DFT results

When La₂NCl₃ (Ibam) is calculated with r2SCAN meta-GGA, the density is 4.46 g/cm³, the energy above competing phases is -76 meV/atom and the cohesive energy is 5.31 eV/atom.
We ran r2SCAN meta-GGA on protactinium osmium silicide (PaOsSi₃) (I4mm) and found that its density is 9.83 g/cm³, its energy above competing phases is 27 meV/atom, its cohesive energy is 6.23 eV/atom and its states at Fermi level is 0.51 per eV per atom.